Simulation summary

With GGA-PBE, we obtain for Sc6InN7 [Immm] an average volume per atom of 11.8 Å³ per atom.
Calculations on SnAl2 [Immm] with PET-MAD-S 1.6 (machine-learned potential) yield an average volume per atom of 19.7 Å³ per atom.
With SevenNet-l3i5 (machine-learned potential), we obtain for SmY2O4Cl [P4/mmm] (at 3 GPa) an average volume per atom of 17.1 Å³ per atom.
Calculations on Ca2TiSnO6 [I4/m] with GGA-PBE yield an average volume per atom of 12.2 Å³ per atom.
Calculations on Ga3PAs2 [Cm] (-1.2% uniaxial strain along [001]) with GFN1-xTB (tight binding) yield an average volume per atom of 23.3 Å³ per atom.
Calculations on ordered Ga0.5Al0.5N [P3m1] (+1.5% biaxial strain in the (0001) plane) with GGA-PBEsol yield an average volume per atom of 11.2 Å³ per atom.
With PBE+U, we obtain for GdRe4Si6 [I-42m] an average volume per atom of 17.4 Å³ per atom.
With GGA-PBE, we obtain for Tm2Mn3Sn5 [Cmc21] an average volume per atom of 21.7 Å³ per atom.